DFT results

Crystal, Symmetry, Case, Method, Result
NaAuHfO3, P21/m, -, DFT (r2SCAN), atomic volume 14.5 Å³/atom
Ga5Ge3, C2/m, ISPIN = 1, DFT (r2SCAN), formation enthalpy 0.04 eV atom⁻¹
YFO, R3m, -, DFT (r2SCAN), formation enthalpy -2.74 eV atom⁻¹
BaHf(BO3)2, R-3c, -, PBE0, total magnetic moment per atom 0.00 μB/atom
InZrN, P3m1, -, DFT (r2SCAN), atomic volume 16.7 Å³/atom
Mn4NiIr2Ga, I-4m2, -, DFT (r2SCAN), bulk elastic modulus 165 GPa
Cu2RuWO6, P1, -, DFT (r2SCAN), D_calc 7.76 g/cm^3; energy relative to the most stable decomposition products 61 meV/atom; atomisation energy per atom 5.29 eV atom⁻¹; DOS(E_F) 0.14 per eV per atom
Rh6SbTe15, R3, -, DFT (r2SCAN), total magnetic moment per atom 0.00 μB/atom
Sr2CoPdO4, P4/mmm, -, r2SCAN+U, D_calc 4.85 g/cm^3; energy relative to the most stable decomposition products 311 meV/atom; DOS(E_F) 0.23 per eV per atom
Ag2S2O5, C2, -, r2SCAN+rVV10, atomic volume 14.4 Å³/atom
Fe3Ir4Ga, P4/mmm, -, DFT (r2SCAN), formation enthalpy -0.28 eV atom⁻¹
Sc2SeS2, C2/c, -, r2SCAN+rVV10, atomic volume 22.0 Å³/atom